Within SevenNet-l3i5 (machine-learned potential), Li4HfS4 in I-42m is found to have a cell volume per atom of 22.5 Å^3/atom.
Within B1WC, hexagonal SrLiBi in P63/mmc is found to have a theoretical E_gap of 1.19 eV.
Within DFT (PBEsol), monoclinic ordered Cd0.25Zn0.75S0.75Te0.25 in Cm (-1.5% [100] uniaxial strain) is found to have a ΔE vs. the undeformed cell of 1.079 meV atom⁻¹ and a stress along the uniaxial loading direction (positive for tension) of -1.014 GPa.
Within DFT (PBEsol), tetragonal ZnScZr2 in P4mm is found to have an electrical resistivity at 300 K of 96.7 μΩ·cm.
Mg2NiPd3Al2 in I4mm was studied in r2SCAN meta-GGA, where its cell volume per atom equals 14.5 Å^3/atom.
SrAgPt2Sn in I-4m2 was studied in HSE06 hybrid DFT, where its theoretical E_gap equals 0.00 eV.
cubic Zr3MnO in Pm-3m was studied in BLYP, where its magnetic moment per atom equals 0.55 μB/atom.
epsilon-Au3In (-1% [001] uniaxial strain) was studied in DFT (PBEsol), where its theoretical E_gap equals 0.00 eV.